DFT results

magnesium zinc oxide (MgZn7O8) (space group Fm-3m) | GGA-PBEsol | E_mix (ref. ZnO and MgO, both Fm-3m): -2.249 meV per atom
magnesium zinc oxide (MgZnO2) (space group P4/mmm) | LDA (VWN) (remark: doubtful: it includes the strain energy of another functional's geometry) | E_mix (ref. ZnO and MgO, both Fm-3m): -8.618 meV per atom
Mg3ZnO4 (space group Pm-3m) | r²SCAN | E_mix (ref. ZnO and MgO, both Fm-3m): -2.303 meV per atom